| Compound | Symmetry | System | Theory | Directional harmonic mean hole mass ⟨1/mh*⟩⁻¹ [mₑ] |
|---|---|---|---|---|
| In3AlAs2P2 | Cm, #8 | 4 + 4 superlattice | revPBE | 0.086 |